DFT results

r²SCAN+rVV10 predicts that SeF4 (P2_12_12_1, no. 19) has a principal component of the electric field gradient at the selenium site of -29.5 ×10²¹ V/m² and an EFG asymmetry (Se) of 0.30.
r2SCAN meta-GGA gives Ca2MnTcN4 (calcium manganese technetium nitride) (Pmmn, no. 59) a principal component of the electric field gradient at the calcium site of -2.62 ×10²¹ V/m², an EFG asymmetry (Ca) of 0.25, a Ca quadrupolar coupling constant CQ (absolute value) of 2.58 MHz, a highest ν_NQR(Ca) of 0.549 MHz, a principal component of the electric field gradient at the manganese site of -1.92 ×10²¹ V/m² and an EFG asymmetry (Mn) of 0.20.
r2SCAN meta-GGA predicts that YTaRh2Sb2 (yttrium tantalum rhodium antimonide) (Pmn2_1, no. 31) has a principal component of the electric field gradient at the yttrium site of -2.23 ×10²¹ V/m², an EFG asymmetry (Y) of 0.47, a principal component of the electric field gradient at the tantalum site of 2.85 ×10²¹ V/m², an EFG asymmetry (Ta) of 0.65, a Ta quadrupolar coupling constant CQ (absolute value) of 218 MHz and a highest ν_NQR(Ta) of 44.7 MHz.
r2SCAN meta-GGA gives NaLa2OsO6 (sodium lanthanum osmium oxide) (P2_1/c, no. 14) a principal component of the electric field gradient at the sodium site of 0.45 ×10²¹ V/m², an EFG asymmetry (Na) of 0.88, a Na quadrupolar coupling constant CQ (absolute value) of 1.12 MHz, a highest ν_NQR(Na) of 0.631 MHz, a principal component of the electric field gradient at the lanthanum site of -11.7 ×10²¹ V/m² and an EFG asymmetry (La) of 0.29.